PBEsol on r2SCAN geometries predicts that one impact of a neutral 25 eV He atom on bare W(100) (incident along the normal, on a line that passes 0.90 Å from W at the top and 1.31 Å from W 1.5 Å below the top, slab at 0 K) (remark: not checked against measurements; one trajectory, not a mean) has a post-impact energy change, relaxed slab holding the He plus departed species at rest, referenced to the pristine slab plus free projectile of 5.85 eV.
r2SCAN+rVV10 on r2SCAN geometries predicts that one impact of a neutral 25 eV Xe atom on (100) surface of silicon, initially bare with p(2×2) buckled dimers, after addition of 10.2 chlorine atoms per square nanometer (normal incidence, b = 1.55 Å and 1.81 Å to Cl atoms at 0.7 Å and 1.9 Å below the top respectively, Ts = 0 K) (remark: not checked against measurements; one trajectory, not a mean) has a ΔE from the pre-impact slab and free projectile to the relaxed slab and everything that left it, at rest of 3.01 eV.
r²SCAN gives one impact of a neutral 25 eV Ar atom on fluorinated monoclinic HfO2(-111), with 18.3 F per nm² (incident at 55° from the normal, on a line that passes 1.61 Å from F 1.2 Å above the top and 1.79 Å from F 0.3 Å above the top, slab at 0 K) (remark: not checked against measurements; one trajectory, not a mean; too near zero to tell its sign) a ΔE from the pre-impact slab and free projectile to the relaxed slab and everything that left it, at rest of -0.02 eV.
PBEsol on r2SCAN geometries gives one impact of a neutral 50 eV Ar atom on (0001) face of β-Si3N4 with 6.0 × 10¹⁴ NH2/cm² and 6.0 × 10¹⁴ NH/cm² (incident along the normal, aimed at a point 0.1 Å from the highest Si atom, on a line that passes 0.52 Å from H 0.9 Å above the top and 0.98 Å from N at the top, slab at 0 K) (remark: not checked against measurements; a longer run might end differently; one trajectory, not a mean) a ΔE from the pre-impact slab and free projectile to the relaxed slab and everything that left it, at rest of 5.14 eV.
r2SCAN+rVV10 on r2SCAN geometries predicts that one impact of a neutral 25 eV Ar atom on single layer of WS2 (impinging along the normal 0.1 Å from the top atom (S), path 0.10 Å from S at the top and 1.73 Å from W sunk 1.6 Å below the top, 0 K substrate) (remark: not checked against measurements; one trajectory, not a mean) has a ΔE from the pre-impact slab and free projectile to the relaxed slab and everything that left it, at rest of 7.28 eV.
PBEsol on r2SCAN geometries gives one impact of a neutral 50 eV Ar atom on reconstructed F-terminated a-SiO2 surface (incidence along the surface normal, lateral distance 0.81 Å to an F at the top and 1.47 Å to a Si 1.3 Å below the top, slab temperature 0 K) (remark: not checked against measurements; a longer run might end differently; one trajectory, not a mean; a learned potential made the glass) a post-impact energy change, relaxed slab holding the Ar plus departed species at rest, referenced to the pristine slab plus free projectile of 2.96 eV.